Simulation summary

We ran r2SCAN on dissolved Li in NiSi2 in Fm-3m (rich limits set by the pure elements or spontaneous vacancies, ignoring other compounds) (remark: this method missed its lab check; may not be converged with the cell's size; this route is in doubt) and found that its activation energy for Si-vacancy-mediated diffusion at equilibrium under Ni-rich conditions, referenced to the most stable site is 1.68 eV and its Q (V_Si mechanism, equilibrium, Si-rich, from the most stable site) is 1.85 eV.